Calculated properties

[rev-vdW-DF2] Rb3BO3 (P-62m): magnetic moment = 0.00 μB/atom